DFT results

* CoPdSi2 (space group P21), -1.5% biaxial strain in the (001) plane: DFT (PBEsol) longest Pd bond length in the first coordination shell 2.887 Å, lattice strain Δd/d0 of the (001) planes 2.176 %
* PtPdSe3S (space group P21), -1.5% uniaxial strain along [010]: rev-vdW-DF2 longest Pd bond length in the first coordination shell 2.454 Å, ⟨ε⊥⟩ 0.724 %
* FeCoPdCu (space group #47), -3% equibiaxial strain in (001): DFT (PBEsol) longest Pd bond length in the first coordination shell 2.641 Å, lattice strain Δd/d0 of the (001) planes 3.094 %
* PtPd2NiGe4 (space group #6), -1.5% equibiaxial strain in (001): DFT (PBE) longest Pd bond length in the first coordination shell 3.016 Å, lattice strain Δd/d0 of the (001) planes 1.767 %
* CoPdGe2 (space group #4), -2% equibiaxial strain in (001): DFT (PBEsol) longest Pd bond length in the first coordination shell 3.014 Å, lattice strain Δd/d0 of the (001) planes 4.174 %
* Fe3Co8Pd (space group P2/m), -1% biaxial strain in the (010) plane: DFT (PBEsol) longest Pd bond length in the first coordination shell 2.548 Å, lattice strain Δd/d0 of the (010) planes 1.275 %
* Ti3PdSi4 (space group #6), +2% equibiaxial strain in (001): r2SCAN meta-GGA (remark: doubtful) longest Pd bond length in the first coordination shell 2.822 Å
* PdNiGe2 (space group P21/m), -2.25% uniaxial strain along [010]: DFT (PBEsol) longest Pd bond length in the first coordination shell 2.903 Å, ⟨ε⊥⟩ 0.970 %
* PdSeS (space group #29), +0.75% equibiaxial strain in (001): rVV10 longest Pd bond length in the first coordination shell 2.504 Å, lattice strain Δd/d0 of the (001) planes -0.327 %
* PdSn4 (space group #68), -0.75% equibiaxial strain in (100): DFT (PBE) longest Pd bond length in the first coordination shell 2.841 Å, lattice strain Δd/d0 of the (100) planes 0.596 %
* PdPtNi2O4 (space group #12), -2.4% equibiaxial strain in (100): DFT-LDA longest Pd bond length in the first coordination shell 1.975 Å, lattice strain Δd/d0 of the (100) planes 1.468 %
* FePtPdNi (space group #47), +2.4% equibiaxial strain in (100): DFT (PBEsol) longest Pd bond length in the first coordination shell 2.750 Å, lattice strain Δd/d0 of the (100) planes -3.087 %
* Fe2CoPdNi4 (space group #12), +0.75% uniaxial strain parallel to [010]: DFT (PBE) longest Pd bond length in the first coordination shell 2.573 Å, ⟨ε⊥⟩ -0.277 %
* PbPdS2 (space group Imma): r2SCAN meta-GGA longest Pd bond length in the first coordination shell 2.341 Å
* PdNiSi2 (space group #4), +0.5% equibiaxial strain in (010): DFT (PBE) longest Pd bond length in the first coordination shell 3.054 Å, lattice strain Δd/d0 of the (010) planes -0.853 %
* Cs2PdI2F4 (space group #12), +1% uniaxial strain parallel to [010]: DFT (PBE) longest Pd bond length in the first coordination shell 1.984 Å, ⟨ε⊥⟩ -0.257 %